DFT results

compound  case  method  remark  result
Si(100)-(2×1), with one F on each dimer atom  etch step (*Ge)2SiF2 + HF(g) → (*Ge)SiF3 + *GeH (HF breaking the Si-Ge back bond; once the site has reacted with 1 F2; Ge in place of three of the site's Si neighbours), 1.18 nm² cell  rev-vdW-DF2//r²SCAN+rVV10  r2SCAN+rVV10 missed its lab check on barriers  activation barrier (from the adsorbed state) 1.18 eV; transition-state energy (relative to the separated reactants) 0.91 eV; reverse barrier 1.85 eV; overall barrier (largest rise from any state to a later one) 1.18 eV
hydroxylated (101) surface of α-cristobalite SiO₂, 4.9 OH nm⁻², all single silanols  reaction O-Hf(NEt2)3* + H2O + H2O → O-Hf(NEt2)2(OH)* + HNEt2 + H2O (co-reactant's ligand exchange; following O-H* + Hf(NEt2)4 → O-Hf(NEt2)3* + HNEt2; the grafted Hf is bonded to one O and one OH of the surface), 1.63 nm² surface cell  RPBE//r²SCAN+rVV10  r2SCAN+rVV10 missed its lab check on barriers; a barrierless path may exist; a higher saddle may lie on the way; a lower path may exist  activation barrier (from the adsorbed state) 0.71 eV; transition-state energy (relative to the separated reactants) 0.08 eV
free sheet of graphene  etch step O3(g) → O (on 2 C) + O2 (near the surface, with no covalent bond to it) (O3 breaking its O-O bond), 1.30 nm² surface cell  r²SCAN+rVV10  not checked against measurements; its electronic state is in doubt  activation barrier (from the adsorbed state) 0.75 eV; transition-state energy (relative to the separated reactants) 0.35 eV; reverse barrier 1.23 eV
bare germanium (001) wafer surface, 2×1 reconstructed  reaction BH3(g) → BH2* + H* (dissociative adsorption; BH2 goes to the Sn atom and H to the Ge atom) at the two atoms of one dimer (bare Ge and bare Sn), 2.56 nm² surface cell  HSE06-D3(BJ)//r²SCAN+rVV10  r2SCAN+rVV10 missed its lab check on barriers; the adsorbed state is at another site  activation barrier (from the adsorbed state) 0.54 eV
clean W(110)  reaction C5H5* + H* → CpH (ligand's removal by adsorbed hydrogen; following CpH → C5H5* + H*), 1.13 nm² surface cell  RPBE//r²SCAN+rVV10  not checked against measurements  activation barrier 0.91 eV; reverse barrier (from the adsorbed products) 0.16 eV; overall barrier (largest rise from any state to a later one, desorption included) 1.75 eV
clean Mo(110)  reaction [C4H9O3P]H* + MoO2Cl2 → [C4H9O3P]MoO2Cl* + HCl at a full inhibitor layer of butylphosphonic acid (bound by BuPO3H2 → PC4H10O3* + ½ H2; 5.9 per nm²), less one molecule per cell,, 1.54 nm² supercell  optB88-vdW//r²SCAN+rVV10  not checked against measurements; from a constrained structure, not a true saddle; the adsorbed precursor is ionized, so this holds only at about one per cell; the reference layer relaxed to a lower form  activation barrier (from the adsorbed state) 2.34 eV
clean Si(001)-2×1  reaction C (adatom) + Si (top layer) → C (top layer) + Si (adatom) (an adatom's exchange into the top layer), 2.36 nm² cell  r²SCAN+rVV10  not checked against measurements  activation barrier 1.02 eV; reverse barrier 1.45 eV
OH-terminated a-MoO₃ (4.1 OH/nm²) as a model for molybdenum native oxide  reaction O-H* + Hf(NO3)4 → O-Hf(NO3)3* + HNO3, 1.46 nm² supercell  r²SCAN+rVV10  this method missed its lab check on barriers; one patch of a glass that a learned potential made  activation barrier (from the adsorbed state) 0.58 eV; transition-state energy (relative to the separated reactants) -0.68 eV